Calculated properties

At the PBEsol level, a neutral Ba vacancy (site 1 of 2) in Ba3ScNb2O9 (P-3m1) (30-atom cell) shows a mean outward shift of the defect site's first shell of neighbours of 0.039 Å and a largest shift of a host atom of 0.164 Å.
According to HSE06, Mg2LaTaN4 (Pmn21) has a calculated widest gap near the Fermi level of 3.471 eV and a calculated gap between filled and empty levels of 3.471 eV.
According to PBEsol, a neutral Vac(Ag) center (site 1 of 2) in Y4Ag3Ga (R-3m) (32 atoms/cell) has a density of states within about 0.4 eV of the Fermi level of 0.905 states/eV per atom.
At the HSE06 level, the (001) facet of SnO2 (Pnma) (t_film = 11.3 Å) shows a calculated band gap of 3.12 eV. Experiment gives SnO2 (phase not stated) a band gap of 3.5 eV (approximate value, undoped n-type).
At the PBEsol level, D03 Fe3Ga (Fm-3m) shows a density of states within about 0.4 eV of the Fermi level of 0.995 states/eV per atom, a spin polarisation near the Fermi level of -24.29 % and a largest spin moment on one atom of 2.410 μB. When Fe3Ga (Fm-3m) is measured, the ordered moment is 2.18 μB (for Fe, 298 K, site D).
According to r2SCAN+SOC, a H(C) center (site 1 of 2) in Hf4NbC2N3 (Cm) (substitution level 1/6) has a density of states within about 0.4 eV of the Fermi level of 0.289 states/eV per atom.
According to MACE-MPA-0 (machine-learned potential), In4BiSb3 (I4mm) has a volume of 31.3 Å³/atom.
According to PBEsol, a Nb(Hf) center (site 2 of 3) in Hf6C5 (R-3m) (substitution level 1/18) has a substitution energy of 0.65 eV.
At the HISS level, the (110) facet of Ta5Pd (P4/mmm) (t_film = 7.0 Å) shows a density of states within about 0.2 eV of the Fermi level of 0.849 states/eV per atom.
At the r2SCAN level, substitutional vanadium on the tantalum site in TaSnS4 (P21/m) (substitution level 1/4) shows a density of states within about 0.4 eV of the Fermi level of 0.204 states/eV per atom, a spin polarisation near the Fermi level of -0.39 %, a net spin moment of the cell of 1.946 μB and a largest spin moment on one atom of 1.953 μB.
At the PBEsol level, SrCuGe (P-6m2) (remark: doubtful) shows a density of states within about 0.4 eV of the Fermi level of 0.566 states/eV per atom.
According to PBEsol, the (11-20) facet of LiN3 (R-3m) (t_film = 9.7 Å) has an electron affinity of 2.44 eV.